1. CoIn2 in I4/mcm, (101) surface, 4.2 Å film: r2SCAN CBM depth below vacuum 3.99 eV
2. cubic MnAu2Ga in Fm-3m: PBEsol+DMFT calculated bandgap energy 0.00 eV
3. orthorhombic calcium orthostannate (Ca2SnO4) in Pbam, Pb on the Sn site (Pb_Sn), 1/4 substitution: PBEsol substitutional energy 2.52 eV
4. triclinic ZrTiTe3 in P-1, Br on the Te site (Br_Te) (4-fold site), 1/18 substitution: PBEsol substitutional energy -0.21 eV
5. 1T-niobium diselenide, Sc on the Nb site (Sc_Nb), Sc doping level: 11.1%: rev-vdW-DF2 DOS near EF (about ±0.4 eV) 0.530 states/eV per atom
6. orthorhombic Sn3ZnO4 in Amm2, two-dimensional (2D) nanosheet, 1-layer slab: HISS (remark: doubtful) CBM depth below vacuum 1.92 eV
7. cubic PdBiS in P2_13, Br on the S site (Br_S), 1/8 substitution: r²SCAN+SOC DOS near EF (about ±0.4 eV) 0.364 states/eV per atom
8. tetragonal Sr2ScSbO6 in I4/m, neutral antisite Sb on the Sr sublattice (Sb_Sr), periodic cell with 30 atoms: PBEsol calculated largest Eg near the Fermi energy 2.523 eV, calculated highest occupied to lowest unoccupied eigenvalue gap 0.000 eV